Calculated properties

## orthorhombic LiCaSb (space group Pnma), (001) surface, 4.1 Å thick film
LDA results
electron affinity: 2.29 eV

## HfPt3Se8 (space group C2/m), sheet, 1 layer
r²SCAN+D3(BJ) results
electron affinity: 4.66 eV

## 4H-cadmium dibromide, atomically thin sheet, 4-layer slab
LDA results
electron affinity: 4.65 eV

## monoclinic TiTaO4 (space group P2_1/c), (010) surface, 9.4 Å thick film
r²SCAN results
electron affinity: 4.07 eV

## hexagonal SrAuP (space group P6_3/mmc), (11-20) surface, 8.6 Å thick film
LDA results
electron affinity: 3.45 eV

## tetragonal NaAgIn2Te4 (space group I-42m), (100) surface, 9.6 Å thick film
PBEsol results
electron affinity: 4.10 eV

## RbNaCdO2, (001)-oriented film, film thickness ~7 Å, plane indexed on the ordered lattice, K replacing the outermost Rb atoms
r²SCAN results
electron affinity: 2.28 eV

## orthorhombic YAlO3 (yttrium monoaluminate) (space group Pmc2_1), (010) surface, 11.3 Å thick film
r²SCAN+D3(BJ)-ATM results
electron affinity: 2.08 eV

## tetragonal Al2SbBi (space group I-42d), (110) surface, 17.7 Å thick film
LDA results
electron affinity: 4.23 eV

## monoclinic SnGe2Si2 (space group C2/m), (110) surface, film thickness: 8.0 Å, termination: H
LDA results
electron affinity: 3.46 eV

## HfZrTiS6, chlorine dopant on a sulfur site (next to 2 Hf and 1 Zr) in a sheet, 3.33% Cl-doped
LDA results
electron affinity: 5.56 eV

## FrAuSe (space group Cmcm), (100) surface, 7.3 Å film
r²SCAN+D4 results
electron affinity: 2.04 eV

## Na2PdCl6 (space group R-3), sheet, 4 layers
TASK results
electron affinity: 6.09 eV

## Si4CGe3 (space group P3m1), (11-20) surface, 3.7 Å film
r²SCAN+rVV10 results
electron affinity: 4.42 eV

## BiSF, oxygen dopant on a sulfur site in a sheet, 14.3% O-doped
MS0 results
remark: doubtful
electron affinity: 5.03 eV

## PbSeO4 (space group P21/c), (001) surface, 10.5 Å film
r²SCAN results
electron affinity: 3.76 eV

## monoclinic K2Li2HfSe4 (space group C2/m), (010) surface, 8.0 Å thick film
PBEsol results
electron affinity: 2.67 eV

## At2Br, I substituting for Br in a sheet, 1 in 12
HSE06 results
remark: doubtful: it relaxed to a cell whose proportions differ from the given one's by over 8%
electron affinity: 4.41 eV

## trigonal MgZn2N2 (space group P-3m1), (10-11) surface, 10.2 Å thick film
HSE06 results
electron affinity: 2.98 eV

## monoclinic KAsF6 (potassium hexafluoroarsenate(V)) (space group C2/m), (001) surface, 12.6 Å thick film
LDA results
electron affinity: 4.33 eV

## monoclinic HfVO4 (space group P2/c), (010) surface, 10.2 Å thick film
r²SCAN results
electron affinity: 5.51 eV

## RbVCl6 (space group C2/m), (010) surface, 17.2 Å film
HSE06 results
electron affinity: 6.13 eV

## monoclinic HfZrPtSe6 (space group Cm), atomically thin sheet, 1 monolayer
r²SCAN+rVV10 results
electron affinity: 4.73 eV

## trigonal Hf2TiSiC4 (space group P3m1), (11-20) surface, 6.8 Å thick film
optB88-vdW results
electron affinity: 2.78 eV

## Ba2TlPCl2 (space group P-6m2), (11-20) surface, 6.7 Å film
LDA results
electron affinity: 2.87 eV

## La3CuO6, (110)-oriented film, film thickness ~10 Å, plane indexed on the ordered lattice, S replacing the outermost O atoms
HSE06 results
electron affinity: 4.89 eV

## monoclinic WSb2S (space group C2/m), (010) surface, 4.8 Å thick film
r²SCAN results
electron affinity: 3.78 eV

## tetragonal Rb4KF5 (space group I4/m), (110) surface, 12.4 Å thick film
HISS results
electron affinity: 0.48 eV

## tetragonal AgCu2PSe4 (space group I-42m), (100) surface, 11.4 Å thick film
HSE06 results
electron affinity: 4.10 eV

## monoclinic Bi2Sb2STe5 (space group P2/m), atomically thin sheet, 1 monolayer
r²SCAN+rVV10 results
electron affinity: 4.44 eV

## tetragonal Fr2PoCl4Br2 (space group I4/mmm), (101) surface, 12.4 Å thick film
MS1 results
electron affinity: 3.10 eV

## monoclinic In7GaSe5S3 (space group Pm), atomically thin sheet, 1 monolayer
HISS results
remark: doubtful
electron affinity: 4.01 eV